Simulation summary

* Ge2 Ir1 Ti2 (#12), (001) surface plane, 8.4 Å thin film: HSE06 density of states N(E) averaged over approximately EF ± 0.2 eV 0.346 states/eV per atom
* B2 Ba1 Ir2 (#139), (101) surface plane, 3.7 Å thin film: HSE06 density of states N(E) averaged over approximately EF ± 0.2 eV 0.274 states/eV per atom
* MgSc2B6, (10-10) film, about 14 Å thick ({11-20} on the underlying hexagonal axes): HSE06 density of states N(E) averaged over approximately EF ± 0.2 eV 0.164 states/eV per atom
* In1 Rh3 (#139): r2SCAN density of states N(E) averaged over approximately EF ± 0.2 eV 0.959 states/eV per atom, Fermi-surface average of vF 1.986 10⁵ m/s
* Al1 Rh2 Sc3 (#123), (101) surface plane, 12.3 Å thin film: HISS+SOC (remark: doubtful) density of states N(E) averaged over approximately EF ± 0.2 eV 0.422 states/eV per atom
* Bi3 La1, (100) film, approximately 9 Å in thickness, {110}-oriented in the parent tetragonal frame, antimony in place of the outermost bismuth: r2SCAN density of states N(E) averaged over approximately EF ± 0.2 eV 0.511 states/eV per atom
* Mn2Ge (P-62m), (10-10) surface, 11.1 Å film: r2SCAN density of states N(E) averaged over approximately EF ± 0.2 eV 0.555 states/eV per atom, spin polarization near the Fermi level -36.15 %, largest single-site spin moment (m_max) 3.846 Bohr magnetons
* C1 Hf2 Sb1 (#194), (11-20) surface plane, 8.4 Å thin film: r2SCAN density of states N(E) averaged over approximately EF ± 0.2 eV 0.354 states/eV per atom
* Nb1 Ta1 V1 W1 (#216), (110) surface plane, 11.2 Å thin film: HISS+SOC density of states N(E) averaged over approximately EF ± 0.2 eV 0.817 states/eV per atom
* Ba1 Cu1 Sn1 (#12), (110) surface plane, 16.6 Å thin film: r2SCAN density of states N(E) averaged over approximately EF ± 0.2 eV 0.443 states/eV per atom
* Ni4 Rh3 (#139), (001) surface plane, 12.2 Å thin film: r2SCAN+rVV10 density of states N(E) averaged over approximately EF ± 0.2 eV 1.027 states/eV per atom, spin polarization near the Fermi level -60.27 %, largest single-site spin moment (m_max) 1.062 Bohr magnetons
* Al1 Nb5 Sn2 (#140), (101) surface plane, 9.2 Å thin film: PBEsol density of states N(E) averaged over approximately EF ± 0.2 eV 0.751 states/eV per atom
* Au5Cu, (010) film, about 8 Å thick ({11-20} on the underlying hexagonal axes), with Li for the outermost Au: vdW-DF-cx density of states N(E) averaged over approximately EF ± 0.2 eV 0.344 states/eV per atom
* CoGe2 (C2/m): PBEsol density of states N(E) averaged over approximately EF ± 0.2 eV 0.464 states/eV per atom
* Au4Cu2Zn3, (001) film, about 12 Å thick (on the ordered crystal's own axes), with Ag for the outermost Au: PBEsol density of states N(E) averaged over approximately EF ± 0.2 eV 0.282 states/eV per atom
* FePt2 (P-62m), (10-10) surface, 19.1 Å film: r2SCAN+rVV10 density of states N(E) averaged over approximately EF ± 0.2 eV 0.622 states/eV per atom, spin polarization near the Fermi level -55.63 %, largest single-site spin moment (m_max) 3.468 Bohr magnetons
* Ag3 Al2 Cu2 (#160): LDA density of states N(E) averaged over approximately EF ± 0.2 eV 0.295 states/eV per atom
* Au1 In1 La1 (#62), (001) surface plane, 12.3 Å thin film: AM05 density of states N(E) averaged over approximately EF ± 0.2 eV 0.727 states/eV per atom
* Mo2 Rh1 V3 (#123), (101) surface plane, 11.5 Å thin film: LDA density of states N(E) averaged over approximately EF ± 0.2 eV 0.925 states/eV per atom
* Ir4CoAl5 (P4/mmm), (110) surface, 6.3 Å film: BEEF-vdW density of states N(E) averaged over approximately EF ± 0.2 eV 0.550 states/eV per atom, spin polarization near the Fermi level -7.02 %
* Al1 Rh1 Ru1 Si1 (#216), (110) surface plane, 10.4 Å thin film: HSE12s density of states N(E) averaged over approximately EF ± 0.2 eV 0.316 states/eV per atom
* Al2 Mg1 Pt4 Y1 (#166), (11-20) surface plane, 10.7 Å thin film: BEEF-vdW density of states N(E) averaged over approximately EF ± 0.2 eV 0.437 states/eV per atom
* Hf3Ru2Ir (P4/mmm), (101) surface, 9.2 Å film: PBEsol density of states N(E) averaged over approximately EF ± 0.2 eV 0.615 states/eV per atom
* Ga1 O1 Sc3 (#194), (10-10) surface plane, 21.0 Å thin film: LDA density of states N(E) averaged over approximately EF ± 0.2 eV 1.051 states/eV per atom